DFT results

We ran HSE06-D3//r2SCAN+rVV10 on clean monoclinic HfO2(-111) substrate after SiH2 adsorption (molecularly adsorbed at 0.76 per nm²) (remark: not checked against measurements; a bond of the surface opens) and found that its adsorption energy E_ads (negative = exothermic) is -2.03 eV.